Calculated properties

zinc-blende indium phosphide in No. 216, point defect La$_{In}$, electrically neutral, 1x10^20 defects/cc by r2SCAN + T-matrix and Boltzmann transport (remark: this method missed its lab check) → lattice thermal conductivity at 300 K (with only the defect's mass change) 54.0 W/(m K), lattice thermal conductivity at 300 K (with only the defect's force-constant change) 21.1 W/(m K)
a free-standing (101) film of 8 cation layers cut from polar orthorhombic (Pca21) HfO2, polar axis c, 1×2 cell, with 3 × (F⁻ added on the positive face and O replaced by F on the negative face) per 73 Å² cell by r2SCAN+rVV10 (remark: not checked against measurements) → mean cation Bader charge in cation layer 1 (counted from the polarization's positive face) 2.64 e, mean cation Bader charge in cation layer 2 (counted from the polarization's positive face) 2.65 e, mean cation Bader charge in cation layer 3 (counted from the polarization's positive face) 2.66 e, mean cation Bader charge in cation layer 4 (counted from the polarization's positive face) 2.66 e, mean cation Bader charge in cation layer 5 (counted from the polarization's positive face) 2.66 e, mean cation Bader charge in cation layer 6 (counted from the polarization's positive face) 2.65 e
gaseous GaCl2(OH2), name: aquadichlorogallium by ωB97M-V without VV10//ωB97X-D3(BJ) → dipole moment 3.22 D
(0001) surface of α (corundum, R-3c) Al2O3, with water at a chemical potential of -1.0 eV from a free molecule's energy at 0 K, lowest termination found by r2SCAN+rVV10 (remark: this method missed its lab check) → surface energy 1.40 J/m²
a 6-atom Mo cluster on monolayer h-BN, lowest form found, unreacted with the surface by HSE06+D3(BJ)//r2SCAN+rVV10 (remark: the same calculation in r2SCAN+rVV10 missed its lab check; the program warned about an electronic state) → binding energy per atom against isolated adatoms (positive if bound) 2.31 eV, binding energy per atom against free atoms (positive if bound) 2.68 eV, energy to split into adsorbed clusters of 4 and 2 atoms 4.27 eV
reaction Ru(Me-amd)2* → Ru(Me-amd)* + Me-amd* on Al-terminated RuAl(100), Me-amd: N,N'-dimethylacetamidinate by harmonic transition-state theory on optB88-vdW//rev-vdW-DF2 (remark: the same calculation in rev-vdW-DF2 missed its lab check on barriers; the saddle has no imaginary mode on a rigid slab; the saddle is mainly another motion than the bond's breaking) → log10 of the forward rate constant in s⁻¹ (200 °C) 1.8, log10 of the forward rate constant in s⁻¹ (300 °C) 4.1, log10 of the forward rate constant in s⁻¹ (400 °C) 5.7, log10 of the backward rate constant in s⁻¹ (300 °C, per site at unit coverages) 1.2
free pair of neutral titanium and ruthenium atoms, energies in the center-of-mass system, collision at zero impact parameter, lowest state found by scalar-relativistic LDA (remark: not checked against measurements) → distance of closest approach (at 1 eV) 1.402 Å, distance of closest approach (at 3 eV) 1.375 Å, distance of closest approach (at 10 eV) 1.303 Å, distance of closest approach (at 30 eV) 1.179 Å, distance of closest approach (at 100 eV) 0.986 Å, distance of closest approach (at 300 eV) 0.793 Å
α-cristobalite SiO2(101) with 4.9 single silanols per nm², reaction Zn-O-H* + HfCl4 → Zn-O-HfCl3* + HCl (next cycle's ligand exchange; following O-H* + ZnMe2 → O-ZnMe* + CH4 and then O-ZnMe* + H2O → O-Zn(OH)* + CH4; the grafted Zn is bonded to one O and one OH of the surface), 1.63 nm² cell by transition-state theory on ωB97M-V//r2SCAN+rVV10 (remark: r2SCAN+rVV10 missed its lab check on barriers; the products lie above the transition state) → log10 of the rate constant of crossing the barrier in s⁻¹ (from the adsorbed state, 100 °C) -5.5, log10 of the rate constant of crossing the barrier in s⁻¹ (from the adsorbed state, 200 °C) -1.5, log10 of the rate constant of crossing the barrier in s⁻¹ (from the adsorbed state, 300 °C) 1.1, log10 of the rate constant of crossing the barrier in s⁻¹ (from the adsorbed state, 400 °C) 2.9